clean a-InGaZnO4, band of the symmetric C-H stretch of CH3 bonded to Al (one mode per cell) at the reacting site after the step AlMe2* → AlMe* + Me* (earlier: AlMe3 monomer dissociates at its bond to Me), cell area 1.2 nm² | DFT-PBEsol (remark: one small patch, and a learned potential made the glass; the product may have lower forms) | ⟨d⟩ of the stretching bonds: 1.104 angstrom
amorphous Ga-Zn oxide (Ga:Zn = 2:1), O atom (bonded to 2 Ga and 1 Zn; 2.96 Å from the defect) at an O vacancy holding one H (charge +1; as H on metal; the missing O was bonded to 3 Ga; nearest metals Ga at 1.8 Å, Ga at 1.9 Å, Ga at 2.9 Å, Ga at 3.5 Å and Zn at 3.5 Å) | HSE06 on r2SCAN geometries (remark: such values missed their lab check; a learned potential made the glass) | ¹⁷O quadrupolar coupling constant C_Q: -4.99 MHz
adsorbed Al monomer on compressively strained Cu(110) (1.5%, biaxial) | transition-state theory on RPBE with r2SCAN+rVV10's prefactor (remark: not checked against measurements; the prefactor is assumed, and may be tenfold off) | exchange rate per path with a surface atom at 25 °C: 8.6e+09 s⁻¹ | exchange rate per path with a surface atom at 100 °C: 2.9e+10 s⁻¹ | exchange rate per path with a surface atom at 250 °C: 1.2e+11 s⁻¹
elementary step Ru(CO)5* → Ru(CO)4* + CO* on Ru(0001) at an O precoverage of 5.0 nm⁻², surface cell area 1.59 nm² | harmonic transition-state theory on rev-vdW-DF2 (remark: this method missed its lab check on clean surfaces' barriers; a ligand is bound by another atom than usual; an adsorbed state may be short-lived; may be too fast, as any rise to the separated fragments isn't counted) | log10(k_f/s⁻¹) at 200 °C: 12.6 | log10(k_f/s⁻¹) at 300 °C: 12.6 | log10(k_f/s⁻¹) at 400 °C: 12.6
the reaction MoCp(CO)(NO)* → MoCp(NO)* + CO* on Mo(111) | harmonic transition-state theory on r2SCAN+rVV10//rev-vdW-DF2 (remark: the same calculation in rev-vdW-DF2 missed its lab check on barriers; further bonds break past the saddle) | log10(k_rev/s⁻¹) at 300 °C, per site at unit coverages: 12.7
amorphous oxide of Ga and Zn in the atomic ratio 5:1, O atom (bonded to 3 Ga; 3.06 Å from the defect) at interstitial H (charge +1; as a hydroxyl; nearest metals Ga at 2.5 Å, Ga at 2.6 Å, Ga at 3.1 Å, Ga at 3.4 Å and Ga at 3.5 Å) | HSE06 on r2SCAN geometries (remark: such values missed their lab check; a learned potential made the glass) | ¹⁷O quadrupolar coupling constant C_Q: 5.05 MHz
bare alpha-Al2O3 (0001), C atom (bonded to 3 H and F) of intact adsorbed CH3F, surface concentration Γ = 0.73 nm⁻² | r2SCAN on r2SCAN+rVV10 geometries (remark: less sure, as electrons probably drifted into a level that the hole pulls down) | Bader charge on C in the core-hole state, including the charge of the hole: -0.60 e | Bader electrons gained by the adsorbate upon core-hole creation (overestimates the charge transfer): 0.30
HfAl3 (I4/mmm, tetragonal), unsupported (112) film with a thickness of 0.47 nm, made, D0₂₂ structure, 2 atomic layers | RPBE on rescaled r2SCAN geometries (remark: this method missed its lab check on elements' work functions) | Φ: 4.02 eV